| Formula | Symmetry | Functional | Electron Fröhlich coupling constant α | Fröhlich polaron binding energy for electrons [meV] | Fröhlich hole–LO-phonon coupling constant α | Large-polaron binding energy Ep (holes) [meV] | Mean LO-phonon energy ELO [meV] | Static dielectric constant used in the polaron calculation |
|---|---|---|---|---|---|---|---|---|
| Ba3 Br3 Sb1 | Pm-3m, No. 221 | r2SCAN+rVV10 | 2.35 | 41.4 | 2.08 | 36.6 | 17 | 10.2 |